Simulation summary

* SiBr<sub>3</sub>I* → SiBr<sub>3</sub>* + I* on the Si-terminated (10-11) surface of hexagonal MoSi<sub>2</sub>: rev-vdW-DF2 (remark: the surface itself rearranges) breaking Si-I bond distance at the TS 2.77 Å, modulus of the imaginary harmonic frequency of the transition structure on a rigid slab 12 cm^-1, net adsorbate charge at the transition state from Bader analysis -0.31 e, ZPE difference between transition state and initial state -0.02 eV
* the reaction SiI* → I* + Si* on Si-terminated CoSi2(111): rev-vdW-DF2 breaking Si-I bond distance at the TS 3.38 Å, modulus of the imaginary harmonic frequency of the transition structure on a rigid slab 103 cm^-1, net adsorbate charge at the transition state from Bader analysis -0.12 e, ZPE difference between transition state and initial state -0.02 eV
* dissociation of adsorbed SiI<sub>3</sub>CH<sub>2</sub>CHCH<sub>2</sub> into adsorbed SiI<sub>2</sub>CH<sub>2</sub>CHCH<sub>2</sub> and I on the Ni/Si-terminated NiSi(111) surface: rev-vdW-DF2 breaking Si-I bond distance at the TS 2.77 Å, modulus of the imaginary harmonic frequency of the transition structure on a rigid slab 56 cm^-1, net adsorbate charge at the transition state from Bader analysis -1.28 e, ZPE difference between transition state and initial state -0.03 eV